Crystal & Space group & Method & Result \\
\hline
Y₂CoFeO₆ & C2/m & r2SCAN+U & pressure coefficient of the band gap dE_g/dP -4.0 meV/GPa; calculated volume deformation potential of the band gap aV 0.74 eV; fractional change in magnetic moment per fractional change in volume 0.61; modulus of hydrostatic compression 183 GPa \\
Ga₂O(PO₄) & P1̄ & DFT (r2SCAN) & pressure coefficient of the band gap dE_g/dP 44.8 meV/GPa; calculated volume deformation potential of the band gap aV -4.00 eV; calculated volume deformation potential of the minimum direct band gap -4.27 eV; modulus of hydrostatic compression 89.4 GPa \\